At the r2SCAN+rVV10 level, Lu$_{2}$CI$_{2}$ in P-3m1 shows a formation energy per atom of -1.2 eV/atom.
At the r2SCAN+rVV10 level, Ac2Te2Se in R-3m shows a formation energy per atom of -1.8 eV/atom.
According to r2SCAN+rVV10, CsAlSiO4 in C2/m has a formation energy per atom of -3.1 eV/atom.
According to DFT (r2SCAN), MnCuF$_{4}$ in Cc has a formation energy per atom of -2.4 eV/atom.
According to r2SCAN+rVV10, RaCs$_{2}$SbBr in P3m1 (spin-unpolarized) has a formation energy per atom of -1.2 eV/atom.
At the r2SCAN+rVV10 level, NbPdS$_{2}$ in Pmna shows a formation energy per atom of -0.7 eV/atom.
According to hybrid DFT (HSE06), NaBe$_{2}$BO$_{3}$F$_{2}$ in R32 has a formation energy per atom of -2.9 eV/atom.
According to DFT (r2SCAN), YOBr in R-3m has a formation energy per atom of -3.2 eV/atom.